Calculated properties

crystal; space group; system; theory; remark; highest phonon wavenumber at q = 0 (without LO–TO splitting) [cm⁻¹]; experiment
α-Bi; -; -; DFT-r2SCAN; without LO-TO splitting; 114; highest zone-centre phonon 2.9 THz (A7, A1g mode, pump-probe coherent phonon)
Ba2Fe4S3Se3; Amm2; -; SevenNet-l3i5 (machine-learned potential); without LO-TO splitting; 384; -
LaAu; Cmcm; +1% biaxial strain in the (001) plane, other dimensions held; PET-OMat-S (machine-learned potential); without LO-TO splitting; 106; -
Sc2SeTe2; -; atomically thin sheet; CHGNet 0.3.0 (machine-learned potential); without LO-TO splitting; 208; -
Pb2TiNbO6; P4/mmm; -; SevenNet-0 (machine-learned potential); without LO-TO splitting; 592; -
Ba2PbSnO6; P4/mmm; -; SevenNet-l3i5 (machine-learned potential); without LO-TO splitting; 593; -
Sr2ZnN2; I4/mmm; -; DFT-PBE; without LO-TO splitting; 635; -
ZrNiSn half-Heusler; -; -; DFT-PBEsol; without LO-TO splitting; 231; -